Computed values

Formula & Space group & Theory & Result \\
\hline
Cd$_6$Te$_5$S & P31m & r²SCAN+rVV10 & E$_{form}$ -0.55 eV/atom \\
GaSc$_2$Te & Cmcm & r2SCAN meta-GGA & net spin moment 0.00 μB per atom \\
CdAsSe$_2$Br & C2/m & r²SCAN+rVV10 & calculated VBM–CBM gap 1.06 eV \\
CaZrP$_2$O$_8$ & I$\bar{4}$m2 & HSE06 hybrid DFT & calculated min. direct gap 5.96 eV \\
MgCd2O3 & P-3m1 & r2SCAN meta-GGA & E$_{form}$ -1.77 eV/atom \\
Re$_2$Mo$_3$C & P4$_1$32 & r2SCAN meta-GGA & volume 13.7 Å³ per atom \\
(110)-oriented SnRu$_2$Sc surface & Fm$\bar{3}$m & RPBE & adsorption energy of atomic nitrogen at the GGA-RPBE level -1.33 eV \\
Cs$_2$NH$_2$I & Pnna & HSE06 hybrid DFT & E$_{form}$ -0.78 eV/atom \\